Computed values

Calculations on HoOCl [P4/nmm] with r2SCAN yield an rms atomic displacement of holmium per Cartesian direction at 0 K of 0.031 angstrom, an rms atomic displacement of oxygen per Cartesian direction at 0 K of 0.052 angstrom and an rms atomic displacement of chlorine per Cartesian direction at 0 K of 0.057 angstrom.
With r2SCAN, we obtain for SrPt(BO₃)₂ [R3̄] an rms atomic displacement of strontium per Cartesian direction at 0 K of 0.040 angstrom, an rms atomic displacement of platinum per Cartesian direction at 0 K of 0.026 angstrom, an rms atomic displacement of boron per Cartesian direction at 0 K of 0.051 angstrom and an rms atomic displacement of oxygen per Cartesian direction at 0 K of 0.056 angstrom.
With r2SCAN, we obtain for CaRh₂ [Fd3̄m] an rms atomic displacement of calcium per Cartesian direction at 0 K of 0.050 angstrom and an rms atomic displacement of rhodium per Cartesian direction at 0 K of 0.038 angstrom.
With r2SCAN+U, we obtain for CrVMoO₇ [P1̄] an rms atomic displacement of chromium per Cartesian direction at 0 K of 0.038 angstrom, an rms atomic displacement of vanadium per Cartesian direction at 0 K of 0.037 angstrom, an rms atomic displacement of molybdenum per Cartesian direction at 0 K of 0.036 angstrom and an rms atomic displacement of oxygen per Cartesian direction at 0 K of 0.064 angstrom.
Calculations on SrThBr₆ [Pmma] with r2SCAN+rVV10 yield an rms atomic displacement of strontium per Cartesian direction at 0 K of 0.047 angstrom, an rms atomic displacement of thorium per Cartesian direction at 0 K of 0.035 angstrom and an rms atomic displacement of bromine per Cartesian direction at 0 K of 0.048 angstrom.
Calculations on CsIn₃O₅ [Pnma] with r2SCAN yield an rms atomic displacement of cesium per Cartesian direction at 0 K of 0.045 angstrom, an rms atomic displacement of indium per Cartesian direction at 0 K of 0.035 angstrom and an rms atomic displacement of oxygen per Cartesian direction at 0 K of 0.058 angstrom.
With r2SCAN, we obtain for CaCo₂Si₂ [I4/mmm] an rms atomic displacement of calcium per Cartesian direction at 0 K of 0.047 angstrom, an rms atomic displacement of cobalt per Cartesian direction at 0 K of 0.038 angstrom and an rms atomic displacement of silicon per Cartesian direction at 0 K of 0.046 angstrom.
Calculations on tetragonal BaSnF₄ with r2SCAN+rVV10 yield an rms atomic displacement of barium per Cartesian direction at 0 K of 0.040 angstrom, an rms atomic displacement of tin per Cartesian direction at 0 K of 0.039 angstrom and an rms atomic displacement of fluorine per Cartesian direction at 0 K of 0.072 angstrom.
With r2SCAN, we obtain for La₅Ge₂C₂ [Pbam] an rms atomic displacement of lanthanum per Cartesian direction at 0 K of 0.038 angstrom, an rms atomic displacement of germanium per Cartesian direction at 0 K of 0.046 angstrom and an rms atomic displacement of carbon per Cartesian direction at 0 K of 0.066 angstrom.
Calculations on ZnGeP₂ [P4̄m2] with r2SCAN yield an rms atomic displacement of zinc per Cartesian direction at 0 K of 0.045 angstrom, an rms atomic displacement of germanium per Cartesian direction at 0 K of 0.040 angstrom and an rms atomic displacement of phosphorus per Cartesian direction at 0 K of 0.047 angstrom.
Calculations on Na2MgCl4 [Pbam] with r2SCAN yield an rms atomic displacement of sodium per Cartesian direction at 0 K of 0.077 angstrom, an rms atomic displacement of magnesium per Cartesian direction at 0 K of 0.062 angstrom and an rms atomic displacement of chlorine per Cartesian direction at 0 K of 0.060 angstrom.
Calculations on PdBi [P6₃/mmc] with r2SCAN yield an rms atomic displacement of palladium per Cartesian direction at 0 K of 0.042 angstrom and an rms atomic displacement of bismuth per Cartesian direction at 0 K of 0.035 angstrom.
Calculations on Cu2Sb-type MnAlGe [P4/nmm] with r2SCAN yield an rms atomic displacement of manganese per Cartesian direction at 0 K of 0.040 angstrom, an rms atomic displacement of aluminum per Cartesian direction at 0 K of 0.052 angstrom and an rms atomic displacement of germanium per Cartesian direction at 0 K of 0.039 angstrom.
Calculations on Ca₂MnWO₆ [R3] with r2SCAN+U yield an rms atomic displacement of calcium per Cartesian direction at 0 K of 0.049 angstrom, an rms atomic displacement of manganese per Cartesian direction at 0 K of 0.042 angstrom, an rms atomic displacement of tungsten per Cartesian direction at 0 K of 0.028 angstrom and an rms atomic displacement of oxygen per Cartesian direction at 0 K of 0.058 angstrom.
Calculations on Sr₃YRhO₆ [R3̄c] with r2SCAN yield an rms atomic displacement of strontium per Cartesian direction at 0 K of 0.038 angstrom, an rms atomic displacement of yttrium per Cartesian direction at 0 K of 0.034 angstrom, an rms atomic displacement of rhodium per Cartesian direction at 0 K of 0.030 angstrom and an rms atomic displacement of oxygen per Cartesian direction at 0 K of 0.057 angstrom.
With r2SCAN+rVV10, we obtain for Ba₂SrTe₃ [P3̄m1] an rms atomic displacement of barium per Cartesian direction at 0 K of 0.041 angstrom, an rms atomic displacement of strontium per Cartesian direction at 0 K of 0.046 angstrom and an rms atomic displacement of tellurium per Cartesian direction at 0 K of 0.042 angstrom.
With r2SCAN, we obtain for Sc₆Pd₇Al₁₆ [Fm3̄m] an rms atomic displacement of scandium per Cartesian direction at 0 K of 0.048 angstrom, an rms atomic displacement of palladium per Cartesian direction at 0 K of 0.038 angstrom and an rms atomic displacement of aluminum per Cartesian direction at 0 K of 0.051 angstrom.
With r2SCAN, we obtain for Cu4TiSe4 [I-42m] an rms atomic displacement of copper per Cartesian direction at 0 K of 0.051 angstrom, an rms atomic displacement of titanium per Cartesian direction at 0 K of 0.040 angstrom and an rms atomic displacement of selenium per Cartesian direction at 0 K of 0.042 angstrom.
With r2SCAN, we obtain for UFe4Al8 [I4/mmm] an rms atomic displacement of uranium per Cartesian direction at 0 K of 0.028 angstrom, an rms atomic displacement of iron per Cartesian direction at 0 K of 0.039 angstrom and an rms atomic displacement of aluminum per Cartesian direction at 0 K of 0.050 angstrom.
With r2SCAN, we obtain for perovskite CuSeO3 [Pnma] an rms atomic displacement of copper per Cartesian direction at 0 K of 0.044 angstrom, an rms atomic displacement of selenium per Cartesian direction at 0 K of 0.037 angstrom and an rms atomic displacement of oxygen per Cartesian direction at 0 K of 0.058 angstrom.
With r2SCAN, we obtain for tetragonal TiSnO₃ an rms atomic displacement of titanium per Cartesian direction at 0 K of 0.039 angstrom, an rms atomic displacement of tin per Cartesian direction at 0 K of 0.042 angstrom and an rms atomic displacement of oxygen per Cartesian direction at 0 K of 0.063 angstrom.
With r2SCAN+rVV10, we obtain for Ag₃NbSe₄ [P4̄3m] an rms atomic displacement of silver per Cartesian direction at 0 K of 0.052 angstrom, an rms atomic displacement of niobium per Cartesian direction at 0 K of 0.037 angstrom and an rms atomic displacement of selenium per Cartesian direction at 0 K of 0.047 angstrom.
With r2SCAN, we obtain for Mn₂Ga₅ [P4/mbm] an rms atomic displacement of manganese per Cartesian direction at 0 K of 0.042 angstrom and an rms atomic displacement of gallium per Cartesian direction at 0 K of 0.043 angstrom.
Calculations on BaZnSi [P6₃/mmc] with r2SCAN yield an rms atomic displacement of barium per Cartesian direction at 0 K of 0.041 angstrom, an rms atomic displacement of zinc per Cartesian direction at 0 K of 0.047 angstrom and an rms atomic displacement of silicon per Cartesian direction at 0 K of 0.056 angstrom.